Relaxed structures from a DFT study of the reaction GeCl3* → GeCl2* + Cl* (decomposition of an adsorbed fragment; the group's Cl moves to a surface Si atom that is two bonds from its site, and its Ge atom bonds to a surface Ge atom that is two bonds from its site) at the two atoms of one dimer (Si-GeCl3 and Si-Cl) on otherwise clean Si0.5Ge0.5(001)-2×1, strained to the lattice of Si (−2.0%)

They can include metastable forms and reference structures, such as a clean host or a free molecule. Learned potentials proposed many of the starting structures, and made any amorphous part.

A slab (Cl4Ge56H32Si57), relaxed in r2SCAN+rVV10 with the first 64 atoms held:
149
Lattice="15.3748 0 0 0 15.3748 0 0 0 25" pbc="T T F"
H 1.922 0.803 6.033
H 5.766 0.766 6
H 9.609 0.803 6.033
H 13.453 0.766 6
H 1.922 3.04 6.033
H 9.609 3.04 6.033
H 5.766 3.078 6
H 13.453 3.078 6
H 1.922 4.647 6.033
H 5.766 4.647 6.033
H 9.609 4.61 6
H 13.453 4.61 6
H 1.922 6.884 6.033
H 5.766 6.884 6.033
H 9.609 6.921 6
H 13.453 6.921 6
H 1.922 8.453 6
H 5.766 8.453 6
H 9.609 8.453 6
H 13.453 8.491 6.033
H 13.453 10.728 6.033
H 1.922 10.765 6
H 5.766 10.765 6
H 9.609 10.765 6
H 1.922 12.335 6.033
H 5.766 12.335 6.033
H 9.609 12.297 6
H 13.453 12.335 6.033
H 1.922 14.571 6.033
H 5.766 14.571 6.033
H 9.609 14.609 6
H 13.453 14.571 6.033
Si 1.922 1.922 7.018
Ge 5.766 1.922 7.018
Si 9.609 1.922 7.018
Ge 13.453 1.922 7.018
Si 1.922 5.766 7.018
Si 5.766 5.766 7.018
Ge 9.609 5.766 7.018
Ge 13.453 5.766 7.018
Ge 1.922 9.609 7.018
Ge 5.766 9.609 7.018
Ge 9.609 9.609 7.018
Si 13.453 9.609 7.018
Si 1.922 13.453 7.018
Si 5.766 13.453 7.018
Ge 9.609 13.453 7.018
Si 13.453 13.453 7.018
Si 0 1.922 8.424
Ge 3.844 1.922 8.424
Si 7.687 1.922 8.424
Ge 11.531 1.922 8.424
Ge 0 5.766 8.424
Si 3.844 5.766 8.424
Ge 7.687 5.766 8.424
Ge 11.531 5.766 8.424
Ge 0 9.609 8.424
Si 3.844 9.609 8.424
Si 7.687 9.609 8.424
Si 11.531 9.609 8.424
Ge 0 13.453 8.424
Ge 3.844 13.453 8.424
Si 7.687 13.453 8.424
Si 11.531 13.453 8.424
Si 15.314 0.028 9.816
Ge 7.672 3.818 9.837
Si 11.593 3.849 9.838
Ge 15.325 3.814 9.842
Si 3.888 3.867 9.789
Ge 3.822 7.685 9.813
Ge 7.667 7.714 9.842
Ge 11.557 7.711 9.833
Si 15.349 7.685 9.822
Ge 3.877 11.507 9.831
Si 7.702 11.529 9.77
Si 11.572 11.537 9.77
Si 15.37 11.535 9.812
Si 7.669 15.373 9.798
Ge 11.537 15.342 9.87
Ge 3.835 15.371 9.878
Si 1.846 0.025 11.149
Ge 1.971 3.81 11.143
Si 1.87 7.714 11.145
Si 1.909 11.513 11.117
Si 9.637 11.549 11.066
Ge 9.652 3.813 11.189
Si 9.616 7.723 11.151
Si 9.551 15.338 11.179
Si 13.46 0.004 11.305
Ge 5.745 3.831 11.318
Si 13.439 3.828 11.312
Ge 5.732 7.697 11.324
Ge 13.482 7.713 11.321
Ge 5.833 11.54 11.284
Ge 13.477 11.551 11.27
Ge 5.792 15.355 11.33
Si 9.696 9.652 12.404
Si 1.918 1.893 12.523
Si 9.594 1.867 12.537
Ge 1.908 5.781 12.534
Ge 9.645 5.817 12.55
Si 1.912 9.63 12.464
Ge 1.901 13.445 12.5
Si 9.57 13.4 12.489
Si 13.435 1.921 12.692
Si 13.497 9.645 12.732
Si 13.48 13.481 12.714
Ge 5.713 1.912 12.823
Ge 13.486 5.742 12.785
Ge 5.716 5.767 12.804
Ge 5.731 9.626 12.785
Ge 5.801 13.426 12.841
Si 7.874 9.664 13.848
Ge 0.038 1.874 14.04
Si 0.108 9.554 13.994
Si 3.673 9.707 14.037
Ge 11.478 9.735 14.008
Ge 11.458 13.28 13.997
Ge 7.78 1.743 14.134
Si 3.678 1.993 14.086
Ge 11.467 2.039 14.075
Si 0.091 5.92 14.128
Si 3.74 13.269 14.086
Si 7.853 13.468 14.112
Si 0.036 13.575 14.073
Ge 3.737 5.634 14.223
Ge 11.464 5.696 14.163
Ge 7.746 5.791 14.163
Si 2.792 7.703 14.817
Si 0.946 11.573 14.781
Si 0.949 3.899 14.854
Ge 2.847 15.303 14.886
Ge 10.547 15.33 14.873
Ge 8.791 3.771 15.021
Si 8.56 7.826 15.108
Si 8.637 11.479 15.1
Si 10.954 7.761 15.226
Si 0.567 7.779 15.526
Si 8.27 15.262 15.617
Ge 0.467 0.002 15.69
Si 11.088 3.834 15.669
Ge 3.219 11.482 15.672
Ge 11.048 11.51 15.726
Ge 3.208 3.74 15.761
Cl 7.54 10.972 17.075
Cl 11.567 7.866 17.206
Cl 5.399 8.258 17.244
Ge 7.533 8.577 17.157
Cl 8.243 8.301 19.151

A slab (Cl4Ge56H32Si57), relaxed in r2SCAN+rVV10 with the first 64 atoms held:
149
Lattice="15.3748 0 0 0 15.3748 0 0 0 25" pbc="T T F"
H 1.922 0.803 6.033
H 5.766 0.766 6
H 9.609 0.803 6.033
H 13.453 0.766 6
H 1.922 3.04 6.033
H 9.609 3.04 6.033
H 5.766 3.078 6
H 13.453 3.078 6
H 1.922 4.647 6.033
H 5.766 4.647 6.033
H 9.609 4.61 6
H 13.453 4.61 6
H 1.922 6.884 6.033
H 5.766 6.884 6.033
H 9.609 6.921 6
H 13.453 6.921 6
H 1.922 8.453 6
H 5.766 8.453 6
H 9.609 8.453 6
H 13.453 8.491 6.033
H 13.453 10.728 6.033
H 1.922 10.765 6
H 5.766 10.765 6
H 9.609 10.765 6
H 1.922 12.335 6.033
H 5.766 12.335 6.033
H 9.609 12.297 6
H 13.453 12.335 6.033
H 1.922 14.571 6.033
H 5.766 14.571 6.033
H 9.609 14.609 6
H 13.453 14.571 6.033
Si 1.922 1.922 7.018
Ge 5.766 1.922 7.018
Si 9.609 1.922 7.018
Ge 13.453 1.922 7.018
Si 1.922 5.766 7.018
Si 5.766 5.766 7.018
Ge 9.609 5.766 7.018
Ge 13.453 5.766 7.018
Ge 1.922 9.609 7.018
Ge 5.766 9.609 7.018
Ge 9.609 9.609 7.018
Si 13.453 9.609 7.018
Si 1.922 13.453 7.018
Si 5.766 13.453 7.018
Ge 9.609 13.453 7.018
Si 13.453 13.453 7.018
Si 0 1.922 8.424
Ge 3.844 1.922 8.424
Si 7.687 1.922 8.424
Ge 11.531 1.922 8.424
Ge 0 5.766 8.424
Si 3.844 5.766 8.424
Ge 7.687 5.766 8.424
Ge 11.531 5.766 8.424
Ge 0 9.609 8.424
Si 3.844 9.609 8.424
Si 7.687 9.609 8.424
Si 11.531 9.609 8.424
Ge 0 13.453 8.424
Ge 3.844 13.453 8.424
Si 7.687 13.453 8.424
Si 11.531 13.453 8.424
Si 7.663 0.006 9.792
Si 15.312 0.033 9.813
Si 11.603 3.812 9.847
Ge 15.344 3.818 9.828
Si 3.875 3.866 9.77
Ge 3.829 7.697 9.816
Ge 11.568 7.731 9.83
Si 15.357 7.692 9.822
Ge 3.871 11.499 9.834
Si 7.688 11.522 9.772
Si 11.55 11.523 9.786
Si 15.366 11.532 9.813
Ge 3.831 0.006 9.877
Ge 7.671 3.794 9.86
Ge 7.674 7.715 9.854
Ge 11.535 15.356 9.87
Si 1.842 0.022 11.147
Ge 1.975 3.818 11.143
Si 1.876 7.713 11.147
Si 9.603 11.447 11.086
Si 1.903 11.506 11.121
Ge 9.669 3.71 11.221
Si 9.638 7.741 11.152
Si 9.541 15.328 11.169
Ge 5.795 0.012 11.327
Si 13.458 0.022 11.304
Ge 5.714 3.871 11.291
Si 13.468 3.859 11.288
Ge 5.731 7.737 11.333
Ge 13.492 7.748 11.315
Ge 5.824 11.511 11.294
Ge 13.47 11.545 11.266
Ge 9.761 5.772 12.418
Si 9.596 13.361 12.393
Si 1.905 1.895 12.511
Ge 1.947 5.785 12.543
Si 1.902 9.626 12.475
Si 9.599 9.608 12.546
Ge 1.897 13.443 12.497
Si 13.466 1.967 12.665
Si 13.493 13.486 12.685
Si 9.524 1.696 12.773
Ge 5.665 1.968 12.808
Ge 5.731 5.795 12.771
Ge 13.524 5.773 12.754
Si 13.46 9.661 12.76
Ge 5.746 13.438 12.783
Ge 5.772 9.633 12.866
Ge 7.877 5.888 13.85
Ge 11.447 13.327 13.913
Si 7.831 13.41 13.944
Ge 0.042 1.885 14.037
Si 0.09 9.557 13.999
Si 3.672 9.716 14.043
Si 3.645 2.019 14.086
Ge 11.553 2.294 14.082
Ge 11.507 5.808 14.093
Si 0.109 5.935 14.115
Si 7.833 9.691 14.136
Ge 11.441 9.8 14.059
Si 3.729 13.274 14.089
Si 0.031 13.575 14.065
Ge 3.777 5.648 14.236
Ge 7.583 2.195 14.354
Si 8.527 0.104 14.768
Ge 10.885 0.117 14.837
Si 0.952 3.913 14.84
Si 2.804 7.709 14.827
Si 0.938 11.573 14.782
Ge 2.843 15.315 14.878
Si 10.892 7.797 15.219
Si 8.5 7.702 15.262
Si 8.556 11.618 15.312
Ge 8.606 4.194 15.443
Si 0.574 7.782 15.523
Si 11.076 4.021 15.632
Ge 0.46 0.006 15.682
Ge 3.21 11.491 15.679
Ge 11.031 11.638 15.735
Ge 3.202 3.76 15.768
Ge 7.873 6.069 17.027
Cl 7.511 11.695 17.121
Cl 5.686 6.124 17.18
Cl 11.627 7.774 17.161
Cl 8.576 6.17 19.073

A slab (Cl4Ge56H32Si57), relaxed in r2SCAN+rVV10 with the first 64 atoms held:
149
Lattice="15.3748 0 0 0 15.3748 0 0 0 25" pbc="T T F"
H 1.922 0.803 6.033
H 5.766 0.766 6
H 9.609 0.803 6.033
H 13.453 0.766 6
H 1.922 3.04 6.033
H 9.609 3.04 6.033
H 5.766 3.078 6
H 13.453 3.078 6
H 1.922 4.647 6.033
H 5.766 4.647 6.033
H 9.609 4.61 6
H 13.453 4.61 6
H 1.922 6.884 6.033
H 5.766 6.884 6.033
H 9.609 6.921 6
H 13.453 6.921 6
H 1.922 8.453 6
H 5.766 8.453 6
H 9.609 8.453 6
H 13.453 8.491 6.033
H 13.453 10.728 6.033
H 1.922 10.765 6
H 5.766 10.765 6
H 9.609 10.765 6
H 1.922 12.335 6.033
H 5.766 12.335 6.033
H 9.609 12.297 6
H 13.453 12.335 6.033
H 1.922 14.571 6.033
H 5.766 14.571 6.033
H 9.609 14.609 6
H 13.453 14.571 6.033
Si 1.922 1.922 7.018
Ge 5.766 1.922 7.018
Si 9.609 1.922 7.018
Ge 13.453 1.922 7.018
Si 1.922 5.766 7.018
Si 5.766 5.766 7.018
Ge 9.609 5.766 7.018
Ge 13.453 5.766 7.018
Ge 1.922 9.609 7.018
Ge 5.766 9.609 7.018
Ge 9.609 9.609 7.018
Si 13.453 9.609 7.018
Si 1.922 13.453 7.018
Si 5.766 13.453 7.018
Ge 9.609 13.453 7.018
Si 13.453 13.453 7.018
Si 0 1.922 8.424
Ge 3.844 1.922 8.424
Si 7.687 1.922 8.424
Ge 11.531 1.922 8.424
Ge 0 5.766 8.424
Si 3.844 5.766 8.424
Ge 7.687 5.766 8.424
Ge 11.531 5.766 8.424
Ge 0 9.609 8.424
Si 3.844 9.609 8.424
Si 7.687 9.609 8.424
Si 11.531 9.609 8.424
Ge 0 13.453 8.424
Ge 3.844 13.453 8.424
Si 7.687 13.453 8.424
Si 11.531 13.453 8.424
Si 7.67 0.005 9.806
Si 15.317 0.026 9.811
Ge 7.654 3.816 9.825
Si 11.615 3.834 9.804
Ge 15.343 3.812 9.834
Si 3.88 3.86 9.775
Ge 3.828 7.695 9.809
Ge 11.566 7.729 9.827
Si 15.365 7.692 9.816
Ge 3.883 11.501 9.845
Si 7.697 11.526 9.786
Si 11.54 11.525 9.798
Si 15.36 11.533 9.824
Ge 3.838 -0.001 9.879
Ge 7.675 7.712 9.853
Ge 11.526 15.351 9.875
Si 1.846 0.018 11.146
Ge 1.977 3.81 11.147
Ge 9.673 3.764 11.108
Si 1.88 7.717 11.144
Si 1.906 11.509 11.123
Si 9.604 11.513 11.13
Si 9.64 7.78 11.159
Si 9.547 15.357 11.208
Ge 5.72 3.823 11.3
Si 13.449 3.817 11.28
Ge 5.727 7.729 11.324
Ge 13.496 7.749 11.3
Ge 5.839 11.518 11.322
Ge 13.456 11.544 11.286
Ge 5.792 15.356 11.339
Si 13.46 15.361 11.292
Ge 9.719 5.774 12.385
Si 1.902 1.887 12.517
Ge 1.948 5.786 12.533
Si 1.9 9.625 12.476
Ge 1.9 13.444 12.504
Si 9.562 13.413 12.498
Si 9.512 1.92 12.572
Si 9.59 9.632 12.552
Si 13.458 1.913 12.654
Ge 13.577 5.748 12.701
Ge 5.701 5.772 12.739
Si 13.467 13.482 12.727
Ge 5.694 1.919 12.833
Si 13.459 9.643 12.769
Ge 5.798 13.43 12.849
Ge 5.766 9.613 12.865
Ge 7.832 5.789 13.843
Ge 0.028 1.853 14.044
Ge 11.488 1.912 14.031
Ge 11.576 5.857 14.044
Si 0.09 9.543 14.003
Si 3.667 9.701 14.045
Ge 11.45 13.247 14.026
Si 3.654 1.985 14.08
Si 0.123 5.92 14.112
Si 7.82 9.63 14.14
Ge 11.435 9.743 14.067
Si 3.738 13.262 14.095
Si 7.856 13.444 14.099
Si 0.033 13.563 14.072
Ge 7.726 1.822 14.212
Ge 3.772 5.632 14.234
Si 0.944 3.884 14.83
Si 2.798 7.693 14.824
Si 0.939 11.56 14.787
Si 10.616 3.912 14.858
Ge 2.839 15.293 14.892
Ge 10.427 15.27 14.876
Si 8.468 7.608 15.239
Si 10.851 7.756 15.239
Si 8.507 11.54 15.334
Ge 8.28 3.98 15.428
Si 0.567 7.767 15.529
Si 8.176 15.274 15.612
Ge 3.208 11.477 15.681
Ge 0.455 15.359 15.698
Ge 3.193 3.733 15.752
Ge 10.986 11.524 15.78
Ge 7.89 5.972 17.012
Cl 11.595 7.705 17.172
Cl 7.491 11.541 17.161
Cl 5.715 6.034 17.253
Cl 8.677 5.969 19.028

A slab (Cl4Ge56H32Si57), relaxed in r2SCAN+rVV10 with the first 64 atoms held:
149
Lattice="15.3748 0 0 0 15.3748 0 0 0 25" pbc="T T F"
H 1.922 0.803 6.033
H 5.766 0.766 6
H 9.609 0.803 6.033
H 13.453 0.766 6
H 1.922 3.04 6.033
H 9.609 3.04 6.033
H 5.766 3.078 6
H 13.453 3.078 6
H 1.922 4.647 6.033
H 5.766 4.647 6.033
H 9.609 4.61 6
H 13.453 4.61 6
H 1.922 6.884 6.033
H 5.766 6.884 6.033
H 9.609 6.922 6
H 13.453 6.922 6
H 1.922 8.453 6
H 5.766 8.453 6
H 9.609 8.453 6
H 13.453 8.491 6.033
H 13.453 10.728 6.033
H 1.922 10.765 6
H 5.766 10.765 6
H 9.609 10.765 6
H 1.922 12.335 6.033
H 5.766 12.335 6.033
H 9.609 12.297 6
H 13.453 12.335 6.033
H 1.922 14.571 6.033
H 5.766 14.571 6.033
H 9.609 14.609 6
H 13.453 14.571 6.033
Si 1.922 1.922 7.018
Ge 5.766 1.922 7.018
Si 9.609 1.922 7.018
Ge 13.453 1.922 7.018
Si 1.922 5.766 7.018
Si 5.766 5.766 7.018
Ge 9.609 5.766 7.018
Ge 13.453 5.766 7.018
Ge 1.922 9.609 7.018
Ge 5.766 9.609 7.018
Ge 9.609 9.609 7.018
Si 13.453 9.609 7.018
Si 1.922 13.453 7.018
Si 5.766 13.453 7.018
Ge 9.609 13.453 7.018
Si 13.453 13.453 7.018
Si 0 1.922 8.424
Ge 3.844 1.922 8.424
Si 7.687 1.922 8.424
Ge 11.531 1.922 8.424
Ge 0 5.766 8.424
Si 3.844 5.766 8.424
Ge 7.687 5.766 8.424
Ge 11.531 5.766 8.424
Ge 0 9.609 8.424
Si 3.844 9.609 8.424
Si 7.687 9.609 8.424
Si 11.531 9.609 8.424
Ge 0 13.453 8.424
Ge 3.844 13.453 8.424
Si 7.687 13.453 8.424
Si 11.531 13.453 8.424
Si 7.665 0.003 9.801
Si 15.316 0.027 9.812
Ge 7.664 3.816 9.829
Si 11.618 3.834 9.81
Ge 15.342 3.812 9.839
Si 3.886 3.86 9.78
Ge 3.823 7.695 9.812
Ge 7.663 7.715 9.844
Ge 11.561 7.733 9.829
Si 15.358 7.691 9.819
Ge 3.881 11.5 9.843
Si 7.698 11.526 9.783
Si 11.542 11.525 9.796
Si 15.362 11.533 9.819
Ge 3.837 0.001 9.881
Ge 11.526 15.349 9.876
Si 1.845 0.022 11.147
Ge 1.981 3.809 11.148
Ge 9.678 3.777 11.118
Si 1.874 7.709 11.146
Si 9.62 7.758 11.144
Si 1.904 11.506 11.122
Si 9.605 11.513 11.128
Si 9.537 0.002 11.198
Ge 5.793 -0.001 11.34
Si 13.46 -0.001 11.296
Ge 5.73 3.822 11.305
Si 13.453 3.82 11.292
Ge 5.725 7.711 11.325
Ge 13.491 7.729 11.307
Ge 5.842 11.517 11.315
Ge 13.461 11.544 11.282
Ge 9.748 5.788 12.393
Si 1.907 1.888 12.524
Ge 1.949 5.781 12.542
Si 1.898 9.622 12.471
Si 9.591 9.62 12.534
Ge 1.901 13.442 12.497
Si 9.58 13.423 12.483
Si 9.532 1.919 12.568
Si 13.443 1.916 12.673
Ge 13.552 5.745 12.732
Si 13.489 13.482 12.717
Ge 5.724 5.765 12.755
Ge 5.751 9.609 12.85
Si 13.477 9.64 12.755
Ge 5.784 13.433 12.83
Ge 5.72 1.925 12.852
Ge 7.867 5.781 13.84
Ge 0.028 1.859 14.044
Ge 11.456 1.979 14.016
Ge 11.528 5.786 14.047
Si 0.096 9.538 14.008
Si 3.661 9.695 14.043
Ge 11.444 9.685 14.04
Ge 11.465 13.31 14.01
Si 3.666 1.992 14.083
Si 0.118 5.913 14.115
Si 3.732 13.269 14.091
Si 7.834 13.524 14.095
Si 0.043 13.566 14.076
Ge 7.767 1.863 14.228
Ge 3.781 5.626 14.237
Si 7.793 9.561 14.15
Si 0.949 3.884 14.84
Si 2.801 7.682 14.825
Si 0.942 11.558 14.785
Si 8.767 11.547 14.886
Ge 2.84 15.305 14.891
Ge 10.498 15.33 14.901
Si 10.884 7.715 15.241
Si 10.849 3.895 15.29
Si 8.5 7.575 15.269
Ge 8.416 3.998 15.4
Si 0.572 7.759 15.532
Si 8.232 15.305 15.637
Ge 3.212 11.478 15.673
Ge 11.052 11.517 15.711
Ge 0.459 15.368 15.698
Ge 3.2 3.733 15.76
Ge 7.88 5.917 17.016
Cl 11.713 3.811 17.169
Cl 5.7 6.048 17.223
Cl 11.631 7.757 17.172
Cl 8.63 5.986 19.047

A slab (Cl4Ge56H32Si57), relaxed in r2SCAN+rVV10 with the first 64 atoms held:
149
Lattice="15.3748 0 0 0 15.3748 0 0 0 25" pbc="T T F"
H 1.922 0.803 6.033
H 5.766 0.766 6
H 9.609 0.803 6.033
H 13.453 0.766 6
H 1.922 3.04 6.033
H 9.609 3.04 6.033
H 5.766 3.078 6
H 13.453 3.078 6
H 1.922 4.647 6.033
H 5.766 4.647 6.033
H 9.609 4.61 6
H 13.453 4.61 6
H 1.922 6.884 6.033
H 5.766 6.884 6.033
H 9.609 6.922 6
H 13.453 6.922 6
H 1.922 8.453 6
H 5.766 8.453 6
H 9.609 8.453 6
H 13.453 8.491 6.033
H 13.453 10.728 6.033
H 1.922 10.765 6
H 5.766 10.765 6
H 9.609 10.765 6
H 1.922 12.335 6.033
H 5.766 12.335 6.033
H 9.609 12.297 6
H 13.453 12.335 6.033
H 1.922 14.571 6.033
H 5.766 14.571 6.033
H 9.609 14.609 6
H 13.453 14.571 6.033
Si 1.922 1.922 7.018
Ge 5.766 1.922 7.018
Si 9.609 1.922 7.018
Ge 13.453 1.922 7.018
Si 1.922 5.766 7.018
Si 5.766 5.766 7.018
Ge 9.609 5.766 7.018
Ge 13.453 5.766 7.018
Ge 1.922 9.609 7.018
Ge 5.766 9.609 7.018
Ge 9.609 9.609 7.018
Si 13.453 9.609 7.018
Si 1.922 13.453 7.018
Si 5.766 13.453 7.018
Ge 9.609 13.453 7.018
Si 13.453 13.453 7.018
Si 0 1.922 8.424
Ge 3.844 1.922 8.424
Si 7.687 1.922 8.424
Ge 11.531 1.922 8.424
Ge 0 5.766 8.424
Si 3.844 5.766 8.424
Ge 7.687 5.766 8.424
Ge 11.531 5.766 8.424
Ge 0 9.609 8.424
Si 3.844 9.609 8.424
Si 7.687 9.609 8.424
Si 11.531 9.609 8.424
Ge 0 13.453 8.424
Ge 3.844 13.453 8.424
Si 7.687 13.453 8.424
Si 11.531 13.453 8.424
Si 7.661 -0.001 9.797
Si 15.317 0.031 9.811
Ge 7.672 3.817 9.843
Ge 15.325 3.815 9.846
Si 3.895 3.871 9.796
Si 11.586 3.852 9.846
Ge 3.824 7.682 9.814
Ge 7.659 7.713 9.842
Ge 11.558 7.706 9.83
Si 15.36 7.683 9.819
Si 0.005 11.535 9.811
Ge 3.878 11.509 9.832
Si 7.695 11.528 9.769
Si 11.572 11.541 9.764
Ge 11.527 15.339 9.872
Ge 3.836 15.371 9.88
Si 1.845 0.03 11.147
Ge 1.974 3.815 11.146
Si 1.875 7.717 11.148
Si 9.614 7.696 11.142
Si 1.913 11.513 11.125
Si 9.637 11.55 11.054
Ge 9.647 3.818 11.206
Si 9.536 15.335 11.184
Si 13.46 0.018 11.29
Ge 5.752 3.845 11.336
Si 13.436 3.832 11.316
Ge 5.727 7.69 11.329
Ge 13.492 7.695 11.305
Ge 5.83 11.538 11.291
Ge 13.478 11.553 11.256
Ge 5.791 15.355 11.339
Si 9.695 9.64 12.359
Si 1.918 1.896 12.523
Si 9.585 1.859 12.545
Ge 1.912 5.787 12.541
Si 1.929 9.63 12.475
Si 9.512 13.387 12.489
Ge 1.89 13.452 12.498
Ge 9.608 5.818 12.584
Si 13.434 1.922 12.696
Si 13.551 9.636 12.695
Si 13.506 13.491 12.683
Ge 5.71 1.915 12.828
Ge 13.481 5.743 12.795
Ge 5.745 5.778 12.842
Ge 5.74 9.62 12.781
Ge 5.791 13.425 12.855
Si 7.898 9.629 13.797
Ge 11.522 9.568 13.916
Ge 11.453 13.439 13.908
Ge 0.039 1.88 14.041
Si 0.123 9.553 13.999
Ge 7.777 1.768 14.143
Si 3.674 2.001 14.091
Ge 11.466 2.063 14.083
Si 0.091 5.929 14.131
Si 3.691 9.714 14.052
Si 3.722 13.279 14.085
Si 0.03 13.593 14.077
Ge 3.742 5.645 14.229
Ge 11.449 5.701 14.159
Si 7.824 13.455 14.169
Ge 7.75 5.873 14.258
Si 2.802 7.714 14.833
Si 0.933 11.587 14.768
Ge 10.494 0.023 14.923
Si 0.95 3.907 14.853
Ge 2.839 15.313 14.892
Ge 8.772 3.809 15.034
Ge 10.818 11.491 15.202
Si 10.896 7.725 15.261
Si 8.514 7.929 15.283
Si 8.378 11.393 15.251
Si 0.572 7.782 15.534
Si 8.218 15.279 15.648
Ge 0.457 0.015 15.7
Si 11.074 3.847 15.67
Ge 3.194 11.497 15.67
Ge 3.205 3.748 15.763
Ge 7.852 9.64 16.927
Cl 5.676 9.448 17.116
Cl 11.661 7.846 17.177
Cl 11.727 11.618 17.178
Cl 8.586 9.706 18.955

A slab (Cl4Ge56H34Si57), relaxed in r2SCAN+rVV10 with the first 64 atoms held:
151
Lattice="15.3748 0 0 0 15.3748 0 0 0 25" pbc="T T F"
H 1.922 0.803 6.033
H 5.766 0.766 6
H 9.609 0.803 6.033
H 13.453 0.766 6
H 1.922 3.04 6.033
H 9.609 3.04 6.033
H 5.766 3.078 6
H 13.453 3.078 6
H 1.922 4.647 6.033
H 5.766 4.647 6.033
H 9.609 4.61 6
H 13.453 4.61 6
H 1.922 6.884 6.033
H 5.766 6.884 6.033
H 9.609 6.921 6
H 13.453 6.921 6
H 1.922 8.453 6
H 5.766 8.453 6
H 9.609 8.453 6
H 13.453 8.491 6.033
H 13.453 10.728 6.033
H 1.922 10.765 6
H 5.766 10.765 6
H 9.609 10.765 6
H 1.922 12.335 6.033
H 5.766 12.335 6.033
H 9.609 12.297 6
H 13.453 12.335 6.033
H 1.922 14.571 6.033
H 5.766 14.571 6.033
H 9.609 14.609 6
H 13.453 14.571 6.033
Si 1.922 1.922 7.018
Ge 5.766 1.922 7.018
Si 9.609 1.922 7.018
Ge 13.453 1.922 7.018
Si 1.922 5.766 7.018
Si 5.766 5.766 7.018
Ge 9.609 5.766 7.018
Ge 13.453 5.766 7.018
Ge 1.922 9.609 7.018
Ge 5.766 9.609 7.018
Ge 9.609 9.609 7.018
Si 13.453 9.609 7.018
Si 1.922 13.453 7.018
Si 5.766 13.453 7.018
Ge 9.609 13.453 7.018
Si 13.453 13.453 7.018
Si 0 1.922 8.424
Ge 3.844 1.922 8.424
Si 7.687 1.922 8.424
Ge 11.531 1.922 8.424
Ge 0 5.766 8.424
Si 3.844 5.766 8.424
Ge 7.687 5.766 8.424
Ge 11.531 5.766 8.424
Ge 0 9.609 8.424
Si 3.844 9.609 8.424
Si 7.687 9.609 8.424
Si 11.531 9.609 8.424
Ge 0 13.453 8.424
Ge 3.844 13.453 8.424
Si 7.687 13.453 8.424
Si 11.531 13.453 8.424
Si 7.668 0.003 9.803
Si 15.317 0.029 9.812
Ge 7.666 3.814 9.83
Si 11.617 3.833 9.81
Ge 15.34 3.812 9.841
Si 3.887 3.86 9.78
Ge 3.826 7.694 9.81
Ge 7.667 7.716 9.845
Ge 11.562 7.732 9.826
Si 15.362 7.689 9.816
Ge 3.882 11.5 9.843
Si 7.692 11.524 9.781
Si 11.537 11.525 9.793
Si 15.363 11.533 9.82
Ge 3.839 0.001 9.88
Ge 11.524 15.351 9.875
Si 1.846 0.024 11.146
Ge 1.98 3.811 11.147
Ge 9.68 3.773 11.122
Si 1.877 7.711 11.145
Si 9.626 7.759 11.146
Si 1.905 11.508 11.124
Si 9.6 11.509 11.121
Si 9.541 0.001 11.203
Si 13.459 0.006 11.292
Ge 5.73 3.822 11.303
Si 13.449 3.818 11.296
Ge 5.726 7.713 11.324
Ge 13.494 7.719 11.299
Ge 5.839 11.518 11.319
Ge 13.456 11.543 11.276
Ge 5.794 15.371 11.34
Ge 9.749 5.788 12.388
Si 1.908 1.89 12.521
Ge 1.951 5.784 12.54
Si 1.902 9.623 12.471
Si 9.566 9.62 12.528
Ge 1.902 13.446 12.499
Si 9.548 13.416 12.467
Si 9.535 1.916 12.579
Si 13.435 1.916 12.685
Ge 13.547 5.743 12.739
Si 13.497 9.633 12.738
Si 13.501 13.485 12.703
Ge 5.72 1.925 12.85
Ge 5.727 5.764 12.752
Ge 5.788 13.437 12.835
Ge 5.754 9.605 12.852
Ge 7.872 5.787 13.833
Ge 0.029 1.858 14.042
Ge 11.452 1.998 14.045
Ge 11.515 5.771 14.048
Si 0.102 9.533 14.01
Ge 11.456 9.601 13.994
Si 3.665 9.693 14.042
Ge 11.455 13.41 13.951
Si 3.667 1.989 14.081
Si 0.12 5.912 14.113
Si 7.803 9.581 14.134
Si 3.735 13.266 14.091
Si 7.846 13.497 14.082
Si 0.044 13.566 14.078
Ge 7.764 1.872 14.233
Ge 3.786 5.625 14.236
Si 0.954 3.882 14.835
Si 2.806 7.681 14.826
Si 0.945 11.556 14.782
Ge 2.843 15.301 14.89
Ge 10.448 15.371 14.927
Si 10.849 7.684 15.248
Si 10.847 3.905 15.328
Si 8.461 7.587 15.274
Si 8.381 11.546 15.282
Ge 10.816 11.519 15.328
Ge 8.415 4.007 15.396
Si 0.575 7.755 15.534
Si 8.186 15.292 15.624
Ge 3.213 11.475 15.674
Ge 0.461 15.368 15.698
Ge 3.202 3.731 15.757
H 11.462 3.865 16.683
H 11.426 11.569 16.732
Ge 7.853 5.914 17.005
Cl 11.622 7.74 17.17
Cl 7.604 11.549 17.204
Cl 5.678 6.033 17.251
Cl 8.649 5.969 19.022
